Computed values

Calculations on an Ag_Au center in Au1 Mg5 [No. 155] (1 in 4) with rVV10 (remark: doubtful: it includes the strain energy of another functional's geometry) yield a substitution energy E_sub of 0.82 eV.
Calculations on a V_Ge^{0} center (site 2 of 2) in ordered Si0.5Ge0.5 [No. 186] (32-atom cell) with DFT-PBEsol yield an avg. 1NN radial relaxation around the defect (+ outward, − inward) of -0.284 angstrom and a greatest distance moved by any host atom of 0.371 angstrom.
Calculations on a C_i^{0} center in Al5 Ni2 [No. 194] (28-atom cell, Al-rich) with DFT (LDA) (remark: doubtful: it includes the strain energy of another functional's geometry) yield a ΔE_f of 1.69 eV.
With DFT-PBEsol, we obtain for a V_Ta^{0} center in ordered Ta0.4Nb0.6N [No. 187] (40-atom cell, from the pure elements) a ΔE_f of 3.91 eV.
With SCAN, we obtain for C3 Hf1 Ta2 [No. 10] a DOS within ~0.4 eV of E_F of 0.269 states/eV per atom.
Calculations on a (0 0 1)-oriented Hf1 Pd1 Si1 surface [No. 62] (15.2 Å film) with DFT-PBE yield a surface energy σ of 2.33 J/m^2.
With DFT-r2SCAN, we obtain for As4 K4 Ni1 Pd1 [No. 12] a Hill-averaged shear modulus G_H of 13.20 GPa, an isotropic Young's modulus in the Voigt–Reuss–Hill (VRH) scheme of 33.43 GPa, a K2NiAs2–K2PdAs2 mixing energy (Cmcm endmembers as reference) of -1.810 meV/atom, a ν (Hill average) of 0.266, an aggregate compressional wave velocity V_P of 3.312 km/s and a transverse elastic wave velocity in the polycrystal of 1.870 km/s.
Calculations on a (0 1 0)-oriented C54 TiGe2 surface [No. 70] (4.3 Å film) with optB88-vdW (remark: doubtful: it includes the strain energy of another functional's geometry) yield a surface energy σ of 1.36 J/m^2.
Calculations on a (0 1 0)-oriented Mg5 O6 Zn1 surface [No. 65] (19.0 Å film) with PBE+D3(BJ) (remark: doubtful: it includes the strain energy of another functional's geometry) yield a surface energy σ of 1.35 J/m^2.
With HSE06@PBE, we obtain for an isolated sheet of P1 S3 Zn1 [No. 12] (1 layer) a VBM depth below vacuum of 6.72 eV.
Calculations on the (001) surface of perovskite MgGeO3 [Pnma] (9.9 Å film) with DFT-PBEsol yield a surface energy σ of 1.39 J/m^2.
With SevenNet-0 (machine-learned potential), we obtain for Al3 Zn1 [No. 194] a Hill-averaged shear modulus G_H of 13.91 GPa, an isotropic Young's modulus in the Voigt–Reuss–Hill (VRH) scheme of 38.93 GPa, a second-order elastic constant C11 of 94.88 GPa, a second-order elastic constant C12 of 61.28 GPa, a second-order elastic constant C13 of 52.80 GPa and a second-order elastic constant C33 of 69.98 GPa.